Computed values

Formula & System & Functional & Remark & ΔBE(Ge 2p) vs. defect-free bulk [eV] \\
\hline
alpha-germanium & Sb_Ge-O_i pair, at the measured lattice, charge +1, atom: Ge with 1 O at 1.79 Å, 2 Ge at 2.41 to 2.42 Å and 1 Sb at 2.60 Å, 1.8 Å from the defect & HSE06 ΔSCF on r²SCAN geometries & such values missed their lab check; one k-point can split like atoms by about 0.3 eV; it made Ge-O's shifts about four times too small & 0.68 \\